We ran GLLB-SC on hafnium silicate (space group F-43m) (-2.25% (001) biaxial strain) and found that its theoretical direct gap Eg,dir is 9.441 eV.

We ran GGA-PBEsol on cubic barium titanate (+2% (001) biaxial strain) and found that its theoretical direct gap Eg,dir is 1.754 eV. Experimentally, unstrained BaTiO3 (Pm-3m) has a band gap of 3.41 eV (thermal gap from high-temperature equilibrium conductivity (above 600 C), conductivity minimum vs PO2).